Calculated properties

Q: What does HSE06 on r2SCAN geometries give for an In atom (bonded to 6 O; 3.61 Å from the defect) at an O vacancy (charge 0; the missing O was bonded to 2 In, 1 Ga and 1 Zn; nearest metals Ga at 1.6 Å, In at 1.9 Å, Zn at 2.0 Å, In at 2.3 Å and In at 3.6 Å) in melt-quenched amorphous InGaZnO4 (quench rate 270 K/ps) (remark: such values missed their lab check, which had only other elements; a learned potential made the glass)?
A: The ¹¹⁵In nuclear quadrupole coupling constant (C_Q) is 113 MHz.